Compound, System, Method, Mean bond length from Fe to hydroxide [Å], Mean bond length from Fe to water [Å], Mean number of hydrogen bonds donated to the outer waters, Mean number of hydrogen bonds accepted from the outer waters
[Fe(OH)(H2O)5]²⁺(aq), "sextet state, octahedral geometry", B3LYP-D4/C-PCM with 12 explicit outer waters, 1.897, 2.086, 10.7, 3.7